First-principles data

r²SCAN gives the monoclinic PbCdOCl2 (010) surface (P2_1/c, no. 14) (12.1 Å slab) an EA of 3.36 eV.